Simulation summary

PBEsol + transition-state theory with r2SCAN vibrations predicts that HfAl3 (space group I4/mmm) (tetragonal D0_22, Al excess of 0.2 at.%) (remark: the same calculation in r2SCAN missed its lab check on diffusion in compounds; a lower path may exist) has an E_a of Al net-transport diffusivity (not tracer) at 300 °C, ⊥ c of 1.71 eV, a log10[D_Al (cm² s⁻¹)] for net mass transport, not tracer diffusion, at 100 °C, ⊥ c of -26.2, a log10[D_Al (cm² s⁻¹)] for net mass transport, not tracer diffusion, at 300 °C, ⊥ c of -18.1 and a log10[D_Al (cm² s⁻¹)] for net mass transport, not tracer diffusion, at 400 °C, ⊥ c of -15.9.
r2SCAN + transition-state theory with r2SCAN vibrations gives ReAl6 (space group Cmcm) (0.2 at.% Al-rich) (remark: this method missed its lab check on diffusion in compounds; a lower path may exist) a local Arrhenius slope −k_B ∂ln D/∂(1/T) at 300 °C for net-transport, non-tracer D of Al along c of 1.62 eV, a base-10 logarithm of the net-transport diffusion coefficient of aluminum along [001], as distinct from its tracer value, in cm²/s at 100 °C of -23.9, a base-10 logarithm of the net-transport diffusion coefficient of aluminum along [001], as distinct from its tracer value, in cm²/s at 300 °C of -16.3, a base-10 logarithm of the net-transport diffusion coefficient of aluminum along [001], as distinct from its tracer value, in cm²/s at 400 °C of -14.1, an Arrhenius pre-exponential term for net Al transport diffusivity along [001], not tracer diffusivity of 0.01 cm²/s and an activation volume of the non-tracer, net-transport diffusivity of Al in the [001] direction of -0.30 atomic volumes.